DFT results

With optB86b-vdW, we obtain for Al7As3P2Sb2 [R3m] a computed largest spacing between adjacent energy levels near the Fermi level of 0.372 eV and a computed gap between the highest occupied and lowest unoccupied levels of 0.372 eV.